First-principles data

Within LC-ωPBE-D3(BJ)/SMD//B3LYP-D4, the formation of [Si(OH)2(BH3)(SiH3)]⁻ and H2O from [SiH(OH)(BH3)(SiH3)]⁻ and H2O2 in aqueous solution (in pure water, 1 M undissociated molecules, continuum solvation only) (remark: checked against only a few measurements) is found to have a ΔrG(25 °C) of -432.8 kJ mol⁻¹.
Within ωB97X-D3(BJ), gaseous HfCl⁻ (triplet, anion of: hafnium monochloride) is found to have a zero point energy (ZPE) of 0.017 eV and a vibrational frequency (harmonic) of 276 cm⁻¹.